[rSCAN] trigonal Al4Se3SCl4 in P3m1 (remark: doubtful: it includes the strain energy of another functional's geometry): mixing energy relative to AlSCl and AlSeCl in the P3m1 structure = 1.928 meV per atom